| Compound | Space group | Case | Method | Result |
|---|---|---|---|---|
| In3NSb2 | P3m1 | - | MACE-MPA-0 (machine-learned potential) | volume 28.7 Å³ per atom |
| Sb8 Se9 Te3 | Pm | -1% uniaxial strain along [010] | HSE06 | calculated smallest direct gap 0.936 eV |
| Ag6 Au1 Co1 In4 | Cm | - | PBEsol | volume 17.7 Å³ per atom |
| Cd1 Li2 Pt1 | F4̄3m | on the lattice of Li2PtGa | PET-OMAD-S (machine-learned potential) | elastic constant C11 141.2 GPa; elastic constant C12 145.9 GPa; elastic constant C44 40.89 GPa |